First-principles data

tetragonal TiCr2Mn3 in P4/mmm | r2SCAN meta-GGA | EFG tensor eigenvalue V_zz for Ti: 2.02 ×10²¹ V/m² | η_Q(Ti): 0.00 | magnitude of the Ti quadrupole coupling constant: 12.1 MHz | highest nuclear quadrupole resonance frequency of titanium: 2.58 MHz | EFG tensor eigenvalue V_zz for Cr: -0.90 ×10²¹ V/m² | η_Q(Cr): 0.00